Simulation summary

When HCl precursor or reactant on a dried a-SiO2 film surface with strained, exposed Si and 1.4 free OH/nm² (coverage 0.69 per nm², intact) is calculated with r2SCAN+rVV10 (remark: this method missed its lab check; one small patch, and a learned potential made the glass; the surface is metastable, as it has a lower form), the adsorption energy (negative if bound) is -0.49 eV.

When an added ruthenium atom in amorphous silicon oxycarbide with 9% C and no H (charge +1, mean over cells' lowest sites) is calculated with r2SCAN (remark: this method missed its lab check; the glass is a bond-switching model), the distance from Ru to its nearest atom is 2.13 Å.

When a complex of a N vacancy and an Al substitutional on Si in beta-silicon nitride (P63/m) (in its lowest form at each charge) is calculated with HSE06 (remark: not checked against measurements), the change in formation energy at a hydrostatic volume change of -1.5% (charge 0) is -16 meV, the change in formation energy at a hydrostatic volume change of +1.5% (charge 0) is -3 meV, the change in formation energy at -2% biaxial strain in the (001) plane (charge 0) is -212 meV, the change in formation energy at +2% biaxial strain in the (001) plane (charge 0) is 19 meV, the change in formation energy at -1% strain under uniaxial stress along [100] in the most favourable orientation (charge 0) is -42 meV and the change in formation energy at +1% strain under uniaxial stress along [100] in the most favourable orientation (charge 0) is -16 meV.

When the gas-phase reaction CH3C(CH2)NCH2 → CH2CCH2 + CH2NH is calculated with RPBE//PBE0-D3(BJ) (remark: not checked against measurements), the reaction enthalpy at 298 K is 113.0 kJ/mol.

We ran HSE06 on tin on the gallium site with added hydrogen near the interface of a-Al2O3 on a-InGa3Zn2O8 (0.7 Å into the amorphous InGa3Zn2O8 from interface 1) (remark: one site in one model; the glass itself may hold the carrier; an unsure charge correction; this method missed its lab check) and found that its transition level above valence band of amorphous InGa3Zn2O8 (+2/0) is 2.76 eV.

We ran LDA on bilayer WS2 (0° twist, sliding from AbA BcB to AbA CaC) (under a vertical pressure of 1 GPa, sites lettered from the bottom, anions in capitals) (remark: the same calculation in r2SCAN+rVV10 missed its lab check) and found that its width of a shear domain wall (Frenkel-Kontorova model) is 3.32 nm.

We ran r2SCAN on an O atom (bonded to 2 In and 1 Ga; 2.55 Å from the defect) at an O vacancy holding one H (charge +1; as H on metal; the missing O was bonded to 3 In and 1 Ga; nearest metals Ga at 1.9 Å, In at 2.2 Å, In at 2.5 Å, In at 2.8 Å and In at 3.2 Å) in a-InGaO (In:Ga = 1:1) (remark: such values missed their lab check; a learned potential made the glass) and found that its quadrupole coupling C_Q of ¹⁷O is 5.16 MHz and its field-gradient asymmetry η is 0.02.

We ran ωB97M-V//ωB97X-D3(BJ) on the gas-phase dissociation AlCl3(PMe3)⁺ → AlCl3⁺ + PMe3 (remark: not checked against measurements) and found that its dissociation energy at 0 K is 3.81 eV.

When BC adsorbed on Ni-terminated δ-Ni2Si(100) (axes b < a < c) is calculated with rev-vdW-DF2, the net Bader charge on the adsorbate is -1.57 e, the work function change on adsorption (one adsorbate per 1.05 nm²) is -0.04 eV and the highest harmonic wavenumber of the adsorbate is 1274 cm-1.

We ran r2SCAN+rVV10 on hydroxylated monoclinic HfO2 (001) slab, 7.6 bridging OH per nm², 3.8 OH per nm² replaced by F (1.05 nm² cell) and found that its mean Bader charge (added F bonded to 2 Hf) is -0.77 e and its mean F-Hf bond length (added F bonded to 2 Hf) is 2.129 Å.

When the ionization equilibrium [Ru(C3H2O4)(H2O)4]⁺ ⇌ H⁺ + [Ru(C3H2O4)(OH)(H2O)3] in aqueous media (ligand, in any protonation state: malonate) is calculated with r2SCAN-D4/SMD//B3LYP-D4 with 12 explicit outer waters (remark: the same calculation in ωB97M-V/SMD missed its lab check; the method's mean absolute error on like measurements is 2.6 log units), the pKa at 25 °C is 3.7.

We ran r2SCAN-D4//ωB97X-D3(BJ) on the ligand redistribution HfF4(g) + SiH2Cl2(g) → HfClF3(g) + SiH2ClF(g) (remark: not checked against measurements) and found that its reaction enthalpy at 298 K is -23.0 kJ/mol.